1. tetragonal Cs₂Rb₂OBr₂ (I4/mmm): vdW-DF3-opt1 (remark: doubtful: it includes the strain energy of another functional's geometry) formation energy referenced to the I4/mmm phases of Rb₄OBr₂ and Cs₄OBr₂ -31.26 meV/atom